DFT results

compound, symmetry, case, method, remark, energy relative to the R3m (form 1) phase [meV atom⁻¹]
wurtzite ZnS, P6_3mc, wurtzite starting geometry, PW91, doubtful: it includes the strain energy of another functional's geometry, 2.07